{"compound": "hydroxylated h-La₂O₃(0001) with 10.0 OH nm⁻²", "system": "O atom (bonded to Mo) of intact adsorbed MoO2Cl2, adsorbed at a surface density of 0.83 × 10¹⁴ per cm²", "method": "r2SCAN+rVV10", "remark": "one of several forms of this termination; the surface is metastable, as it has a lower form; partly dissociated, with a bond stretched by over 18%; a bond of the surface opens", "bond distance R(O–Mo) [angstrom]": 1.71, "height above the topmost non-hydrogen atom of the adsorbate-free surface [angstrom]": 1.6}